c-BP, cobalt in an interstitial position (Co_i)
functional: HSE06 hybrid DFT
nearest-neighbour Co–B distance, charge state 0: 2.02 Å
nearest-neighbour Co–B distance, charge state -1: 2.01 Å

dissociation of adsorbed CO2 into CO* and O* on Si-terminated t-MoSi2(112) (tetragonal)
functional: harmonic transition-state theory on r²SCAN+rVV10//rev-vdW-DF2
remark: the same calculation in rev-vdW-DF2 missed its lab check on barriers
log10 of the forward rate constant in s⁻¹ at 200 °C: 6.7
log10 of the forward rate constant in s⁻¹ at 300 °C: 8.0
log10 of the forward rate constant in s⁻¹ at 400 °C: 8.9
log10(k_rev/s⁻¹) at 300 °C, per site at unit coverages: 7.5
log10 of the reaction probability per gas-surface collision at 300 °C: -0.8

RuAl (Pm-3m, No. 221), step running parallel to [010] on Al-terminated (100) terraces, unreconstructed, one layer high, from the vicinal (401) surface with terraces 11.9 Å wide, second lowest-energy edge termination in PBEsol at midway chemical potentials, whose least coordinated atom is Al with 8 neighbours, with 0.5 fewer Al atoms per period than the crystal and its terraces would have
functional: DFT (PBEsol)
remark: the same calculation in r2SCAN+rVV10 missed its lab check
E_step per period (μ halfway between the pure-element limits): 1153 meV
formation energy per unit length of step edge (chemical potentials centered between the pure-element bounds): 387.2 meV/Å
step formation energy per period in the Ru-rich limit (μ_Ru of pure Ru): 846 meV
step formation energy per period in the Al-rich limit (μ_Al of pure Al): 1460 meV

S_Al at the Σ5 (310)[001] STGB in L1₂ Al3Sc, areal solute density 1/1.06 nm⁻²
functional: r2SCAN meta-GGA
remark: not checked against measurements
Rice-Wang strengthening energy per solute atom (positive = strengthening, negative = embrittling), solute in its most stable site on either fracture surface: -1.20 eV
change in work of separation per unit area (solute at its most stable site on either fracture surface): -0.18 J/m²
fracture-surface segregation energy, lowest over the sites of both surfaces, relative to substitutional solute in bulk Al3Sc (negative = attractive): -3.13 eV

the reaction NH* + O* → OH* + N* on Ru(0001)
functional: harmonic transition-state theory on rev-vdW-DF2
remark: this method missed its lab check on barriers
200 °C forward rate constant per site at unit coverages, log10(k/s⁻¹): -3.6
300 °C forward rate constant per site at unit coverages, log10(k/s⁻¹): -0.6
400 °C forward rate constant per site at unit coverages, log10(k/s⁻¹): 1.5
log10(k_rev/s⁻¹) at 300 °C, per site at unit coverages: 3.5

pair of neutral Si and V atoms in vacuum, lowest-energy electronic solution found, classical scattering integral over the repulsive part of the pair potential, energy as E_CM
functional: scalar-relativistic ωB97M-V
remark: not checked against measurements
diffusion cross-section Q⁽¹⁾ at E = 100 eV: 3.08 Å²
diffusion cross-section Q⁽¹⁾ at E = 300 eV: 1.82 Å²
diffusion cross-section Q⁽¹⁾ at E = 1000 eV: 0.817 Å²
diffusion cross-section Q⁽¹⁾ at E = 3000 eV: 0.365 Å²

w-AlN:Lu with Lu at 16.7% of cation sites, (0001) film, in-plane biaxial strain -1%, a single quasi-random Al40Lu8N48 configuration
functional: DFT (PBEsol)
remark: not checked against measurements
κ_⊥ (static, perpendicular to c, fixed strain): 8.99
clamped static relative permittivity along the c axis: 10.99

HO2⁻-mediated Si–H bond oxidation of the Si model cluster SiH(SiH3)2–H in water, no further explicit waters, etchant at 1 mol/L
functional: ωB97M-V/SMD//B3LYP-D4
remark: this method missed its lab check; with so few waters the separated reactants lie too high, so the etchant seems too reactive
electronic complexation energy (reactant complex minus separated reactants): -11.2 kJ mol⁻¹
electronic energy of the exit-channel complex relative to the separated-reactant asymptote: -470.0 kJ mol⁻¹

hydrogen-covered 4H-SiC(000-1), reaction H* + H* → H2(g) (recombinative desorption) at two neighbouring top atoms (C-H and C-H), 0.98 nm² surface cell
functional: RPBE//r²SCAN+rVV10
remark: not checked against measurements; its electronic state is in doubt
reaction energy with products still adsorbed: 3.96 eV
desorption energy of the gas-phase product: -0.03 eV

the gas-phase reaction Ni(tmeda)Cl2 → Ni(tmeda)Cl + Cl, tmeda: tetramethylethylenediamine
functional: optB88-vdW//PBE0-D3(BJ)
remark: not checked against measurements
298 K enthalpy of reaction: 313.8 kJ mol⁻¹

gaseous SiCl2(OMe2), name: dichloro(dimethyl ether)silicon
functional: ωB97M-V without VV10//ωB97X-D3(BJ)
dipole moment: 5.34 D

Si-doped tetragonal Hf0.5Zr0.5O2 (P42/nmc) with 6.25% of the cation sites substituted, epitaxial constraint: polar phase (001), biaxial strain +1%, orientation of lowest energy for this phase, 1 SQS, Hf15Zr15Si2O64
functional: r²SCAN+rVV10
remark: the tetragonal cell is distorted, and is tetragonal only on average
mean Bader charge on Si atoms: 3.31 e
mean Bader charge on Hf atoms: 2.73 e
mean Bader charge on Zr atoms: 2.69 e
mean Bader charge on O atoms: -1.37 e